Computed values

Q: What does r2SCAN give for the point defect Ba_La in Ir₄La₂SbSn₃ [C222, no. 21] (substituted fraction x = 1/6)?
A: The density of states within about 0.4 eV of the Fermi level is 0.462 states/eV per atom.

Q: What does PBEsol give for the (001) facet of GeO₆Ti₂ [P4₂/mnm, no. 136] (17.6 Å slab)?
A: The electron affinity is 4.62 eV.

Task: estimate the MS0 result for the point defect Zr_Mg[0] in MgNiRhZr [F4̄3m, no. 216] (32-atom supercell).
Answer: density of states within about 0.4 eV of the Fermi level 0.663 states/eV per atom

Q: What does SevenNet-l3i5 (machine-learned potential) give for Cr5MoGe2 [P-4m2]?
A: The volume is 12.6 Å³ per atom.

Task: estimate the SCAN+rVV10 result for the point defect V_Ge[0] in Ge₂Si₆TaTi₃ [C222, no. 21] (24-atom supercell).
Answer: density of states within about 0.4 eV of the Fermi level 0.412 states/eV per atom

Q: What does PBEsol give for AgAl₃Ge₂La₃ [P6̄2m, no. 189]?
A: The formation energy is -0.62 eV per atom.

Task: estimate the vdW-DF3-opt1 result for the (100) surface of YScIn2N4 [I-4m2] (9.4 Å film).
Answer: ionization energy 4.19 eV

Q: What does LDA give for a neutral As vacancy in Sc4BiAsSe2 [P2/m] (32-atom cell, from the pure elements) (remark: doubtful: it includes the strain energy of another functional's geometry)?
A: The formation energy is 3.81 eV.

Q: What does PBEsol give for B substituting for Al (site 3 of 5) in InGa2Al5P8 [Pm] (1 in 10)?
A: The substitution energy is 1.59 eV.

Q: What does r2SCAN+rVV10 give for the point defect Hf_Ti (next to 2 As, 3 Ga and 10 Ti) in As₃Ga₃Ti₁₀ [P6̄2m, no. 189] (substituted fraction x = 1/20)?
A: The substitution energy is -0.11 eV.

Task: estimate the r2SCAN result for Ba2HgAs2 [Cmc21].
Answer: electron effective mass 0.13 electron masses

Q: What does BEEF-vdW give for Ca₂Ir₃Si [R3̄m, no. 166]?
A: The density of states within about 0.4 eV of the Fermi level is 0.656 states/eV per atom.

Q: What does r2SCAN give for the point defect B_Be (site 1 of 2) in Be₂MgTe₃ [Cc, no. 9] (substituted fraction x = 1/12)?
A: The lattice constant a is 7.223 Å, the lattice constant b is 12.65 Å, the lattice constant c is 7.185 Å, the mean distance from the doped site to its 4 nearest neighbours is 2.434 Å and the change in volume per atom is -0.321 %.

Q: What does HSE12 give for TiTa3Nb2C3 [P3m1]?
A: The density of states within about 0.4 eV of the Fermi level is 0.295 states/eV per atom.

Q: What does rSCAN give for the (112̄0) facet of Ga₂SeY₂ [R3̄m, no. 166] (4.1 Å slab)?
A: The density of states within about 0.2 eV of the Fermi level is 0.565 states/eV per atom.

Task: estimate the WC result for the point defect As_S (site 6 of 8) in CdS₈Zn₇ [Pm, no. 6] (substituted fraction x = 1/16).
Answer: calculated widest gap near the Fermi level 1.027 eV and calculated gap between filled and empty levels 0.000 eV

Q: What does HSE06 give for the (010) facet of CuF₄Pb [C2/m, no. 12] (11.5 Å slab)?
A: The electron affinity is 5.51 eV.

Q: What does r2SCAN give for SnGe2Si2C [Cm]?
A: The density of states within about 0.4 eV of the Fermi level is 0.147 states/eV per atom.

Q: What does HSE06 give for a (100) film of Hf2IrSi2 (about 8 Å thick (on the ordered crystal's own axes))?
A: The work function is 4.37 eV.

Q: What does HSE06 give for the (11-20) surface of CoAgCu2 [R3m] (5.2 Å film)?
A: The density of states within about 0.2 eV of the Fermi level is 0.296 states/eV per atom, the spin polarisation near the Fermi level is -16.16 % and the largest spin moment on one atom is 2.061 μB.

Task: estimate the r2SCAN result for the point defect Ge_Al in AlAsGa₂Se₃ [Cm, no. 8] (substituted fraction x = 1/6) (remark: doubtful).
Answer: substitution energy 2.49 eV

Task: estimate the r2SCAN result for the (001) surface of La3PSe2 [Immm] (19.2 Å film).
Answer: calculated band gap 0.00 eV

Task: estimate the vdW-DF2 result for Ac₄Cl₅Co [Immm, no. 71] (remark: doubtful: it includes the strain energy of another functional's geometry).
Answer: formation energy -1.87 eV per atom

Q: What does HSE06 give for a (112̄0)-cut slab of BaGa₂LaPd₂ (thickness of about 9 Å, with substitution of the outermost Ga by Sn)?
A: The work function is 3.52 eV.